Computed values

Within RPBE, Mo5/Co(0001) (remark: the same calculation in r2SCAN+rVV10 missed its lab check; reactions weren't searched for, so a lower one may exist) is found to have an energy of a form that breaks surface bonds, relative to the lowest intact form of -0.28 eV.
a cluster of 2 Ru atoms on a MoSe₂ monolayer was studied in r2SCAN+rVV10 (remark: this method missed its lab check; reactions weren't searched for, so a lower one may exist), where its energy of a form that breaks surface bonds, relative to the lowest intact form equals -2.03 eV.
a 5-atom Ti cluster on bare cubic TaN(100), distorted was studied in DFT-PBEsol (remark: a soft, vacancy-free slab, unlike the real crystal; the same calculation in r2SCAN+rVV10 missed its lab check; reactions weren't searched for, so a lower one may exist), where its energy of a form that breaks surface bonds, relative to the lowest intact form equals -1.26 eV.
a 6-atom Cu cluster on β-Si3N4(0001) with 6.0 Si-H and 6.0 NH per nm² was studied in r2SCAN+rVV10 (remark: this method missed its lab check; reactions weren't searched for, so a lower one may exist), where its energy of a form that breaks surface bonds, relative to the lowest intact form equals -0.44 eV.